Computed values

| compound | symmetry | theory | Debye temperature (elastic) [K] |
|---|---|---|---|
| tetragonal ordered Al0.5In0.5N | P4/mmm | GGA-PBEsol | 682.2 |